First-principles data

2H-AlN, Sc–C defect pair (Sc_Al–C_N), charge 0, spin 1/2, about C3v symmetry, nucleus: Al with 3 N at 1.88 to 1.90 Å and 1 C at 1.95 Å, 1.95 Å from the atom with the most spin, mean of 3 alike by r2SCAN on HSE06 geometries -> quadrupole coupling eQVzz/h of ²⁷Al 3.10 MHz, net spin on the atom (in its Voronoi cell) 0.004 electrons
alpha-Al2O3, Os substitutional on Al (Os_Al), charge +1, spin 1, about C1 symmetry, nucleus: Al with 6 O at 1.85 to 1.97 Å, 3.3 Å from the atom with the most spin by PBEsol on HSE06 geometries (remark: not fully relaxed) -> quadrupole coupling eQVzz/h of ²⁷Al -1.33 MHz, net spin on the atom (in its Voronoi cell) 0.007 electrons